DFT results

Within G₀W₀@r2SCAN, Cs2CaMgCl6 (space group Fm-3m, cubic) (gap: G0W0) is found to have a calculated minimum direct G0W0 band gap without excitonic effects of 8.59 eV.